DFT results

crystal & symmetry & case & observed & functional & result \\
\hline
spinel ZnIn2O4 & Fd-3m & +1% uniaxial strain along [111] & - & DFT-PBE & mean atomic volume 13.3 A^3/atom \\
HfB & Fm-3m, cubic & on the lattice of HfC & - & DFT-r2SCAN & average nearest-neighbor distance ⟨d$_{NN}$⟩ 2.317 Å; avg. NN distance at the B site (6 neighbors) 2.317 Å \\
HfTe2 & P-3m1 & -4.5% uniaxial strain along [1-100] & - & PBE+D3(BJ) & average transverse strain 0.963 % \\
hexagonal CdTe & - & +1% biaxial strain in the (0001) plane & unstrained CdTe (cubic, F-43m): electron mass 0.096 m_e & r²SCAN+rVV10 & electron band mass 0.08 mₑ \\